Calculated properties

DFT (LDA) predicts that the (001) surface of monoclinic HfO2 in P21/c (10.4 Å film) (remark: doubtful: the cells may differ in a second way, such as a distortion that only some of them made, so their differences needn't come from the stated change) has an ionization energy of 7.42 eV.
PBE+rVV10L gives a freestanding sheet of Sn₃S₂Se₄ in C2/m, monoclinic (layer count 2) an ionization energy of 6.02 eV.
rev-vdW-DF2 gives Te_Se (site 4 of 4) in a sheet of GeSb₂Se₄ (site fraction 1/16) (remark: doubtful) an ionization energy of 4.85 eV.
In experiments on GaS (P63/mmc), the ionisation energy is 6.5 eV. r2SCAN+D3(BJ) gives a freestanding sheet of β-gallium(II) sulfide (1-layer) an ionization energy of 6.52 eV.